{"compound": "AlIrTiSr", "space_group": "F-43m", "method": "vdW-DF-cx", "incompressibility [GPa]": 115}
{"compound": "SnCd2S3", "space_group": "P-3m1", "method": "MACE-MPA-0 (machine-learned potential)", "incompressibility [GPa]": 67}
{"compound": "NiCo6Fe2La3", "space_group": "R-3m", "method": "PET-OMat-S (machine-learned potential)", "incompressibility [GPa]": 86}
{"compound": "VZrS2Se2", "space_group": "P-6m2", "method": "r2SCAN+D3(BJ)", "incompressibility [GPa]": 44}
{"compound": "Ta5W4Mo", "space_group": "P4/mmm", "method": "EAM (force field)", "incompressibility [GPa]": 237}
{"compound": "Ti3SiO", "space_group": "Pm-3m", "method": "SevenNet-0 (machine-learned potential)", "incompressibility [GPa]": 107}
{"compound": "PtPd5", "space_group": "P-62m", "method": "r²SCAN", "incompressibility [GPa]": 196}
{"compound": "TaMg3O4", "space_group": "Cmmm", "system": "cell parameters taken from Mg3VO4", "method": "SevenNet-0 (machine-learned potential)", "incompressibility [GPa]": 178}
{"compound": "AgCoTi4", "space_group": "P4/mmm", "method": "MACE-MPA-0 (machine-learned potential)", "incompressibility [GPa]": 142}
{"compound": "B2 CuSc", "method": "PET-OMAD-S (machine-learned potential)", "incompressibility [GPa]": 90}
{"compound": "InAlPd2Ta2", "space_group": "P-4m2", "method": "r²SCAN", "incompressibility [GPa]": 160}
{"compound": "BiU", "space_group": "Fm-3m", "method": "r²SCAN", "remark": "doubtful", "incompressibility [GPa]": 52}
{"compound": "BiAsTe", "space_group": "Pnma", "method": "r²SCAN", "incompressibility [GPa]": 21}
{"compound": "MnTiS8", "space_group": "P422", "method": "MACE-MPA-0 (machine-learned potential)", "incompressibility [GPa]": 48}
{"compound": "VFeGaC", "space_group": "P-3m1", "method": "r²SCAN", "incompressibility [GPa]": 189}
{"compound": "CuCoBa2N2", "space_group": "Pmmm", "method": "PET-OMat-S (machine-learned potential)", "incompressibility [GPa]": 84}
{"compound": "MoCo4Pt", "space_group": "F-43m", "method": "MACE-MPA-0 (machine-learned potential)", "incompressibility [GPa]": 219}
{"compound": "CuNb3", "space_group": "Pm-3n", "system": "cell parameters taken from Nb3Au", "method": "PBEsol", "incompressibility [GPa]": 138}
{"compound": "Hf3B2", "space_group": "P4/mbm", "system": "cell parameters taken from Ta3B2", "method": "PET-OMat-S (machine-learned potential)", "incompressibility [GPa]": 247}
{"compound": "Sc3Ga2N5", "space_group": "I-4m2", "method": "r²SCAN", "incompressibility [GPa]": 163}
{"compound": "Os4MnV5", "space_group": "P4/mmm", "method": "PBEsol", "incompressibility [GPa]": 305}
{"compound": "Ni3Pd", "space_group": "I4/mmm", "method": "r²SCAN", "incompressibility [GPa]": 205}
{"compound": "Ga3Pt12Ir", "space_group": "P4/mmm", "method": "SevenNet-0 (machine-learned potential)", "incompressibility [GPa]": 229}
{"compound": "GaNiU", "space_group": "P-62m", "method": "SevenNet-l3i5 (machine-learned potential)", "incompressibility [GPa]": 107}
{"compound": "VTaNb2Ge2", "space_group": "Immm", "method": "MACE-MPA-0 (machine-learned potential)", "incompressibility [GPa]": 175}
{"compound": "SnMg2Te4", "space_group": "I-42m", "method": "SG4", "incompressibility [GPa]": 19}
{"compound": "Ir3Fe", "space_group": "Pm-3m", "system": "cell parameters taken from UIr3", "method": "LDA", "incompressibility [GPa]": 124}
{"compound": "Mg3Pd4Al", "space_group": "I4/mmm", "method": "PBEsol", "incompressibility [GPa]": 118}
{"compound": "Ru3Ir3W2", "space_group": "P-3m1", "method": "r²SCAN", "incompressibility [GPa]": 361}
{"compound": "CoAl4Cu3", "space_group": "P3m1", "method": "EAM (force field)", "remark": "doubtful: it relaxed to a cell whose proportions differ from the given one's by over 8%", "incompressibility [GPa]": 84}
{"compound": "PbZrN2", "space_group": "R-3m", "method": "vdW-DF3-opt2", "incompressibility [GPa]": 154}
{"compound": "K4Au2PBi", "space_group": "Amm2", "method": "PET-OMAD-S (machine-learned potential)", "incompressibility [GPa]": 19}